First-principles data

| Compound | Symmetry | Case | Functional | Result |
|---|---|---|---|---|
| Mg3WPt12 | P4/mmm | neutral Pt vacancy (site 5 of 5), 32-atom cell | r2SCAN meta-GGA | mean density of states in a window of roughly ±0.4 eV centred on EF 0.644 states/eV per atom |
| Y5Rh2Pt | Fmmm | neutral Y interstitial, 32-atom cell | DFT (PBEsol) | mean density of states in a window of roughly ±0.4 eV centred on EF 0.829 states/eV per atom |
| LaYBi | I4/mmm | zirconium-for-lanthanum substitution (Zr_La), 1 in 10 | HSE06 hybrid DFT | mean density of states in a window of roughly ±0.4 eV centred on EF 0.768 states/eV per atom |
| TiTaFeCo | F-43m | neutral missing tantalum atom (v_Ta), 32-atom cell | optB88-vdW | mean density of states in a window of roughly ±0.4 eV centred on EF 0.892 states/eV per atom; spin polarization around the Fermi energy 27.64 %; largest local magnetic moment (spin contribution) 1.007 Bohr magnetons |
| Zr3Pd2Zn | P4mm | gold-for-palladium substitution (Au_Pd) (13-fold site), 1 in 8 | r2SCAN meta-GGA | mean density of states in a window of roughly ±0.4 eV centred on EF 0.721 states/eV per atom |
| ZrTaSe2Te2 | P-3m1 | neutral Te interstitial, 24-atom cell | r2SCAN+D3(BJ) | mean density of states in a window of roughly ±0.4 eV centred on EF 0.396 states/eV per atom |
| Hf2Ti3Si4 | P2_1/c | scandium-for-hafnium substitution (Sc_Hf), 1 in 8 | r2SCAN+SOC | mean density of states in a window of roughly ±0.4 eV centred on EF 0.586 states/eV per atom |
| Ti3TaN | Pm-3m | C substituting for N, 1 in 8 | DFT-LDA | mean density of states in a window of roughly ±0.4 eV centred on EF 0.708 states/eV per atom |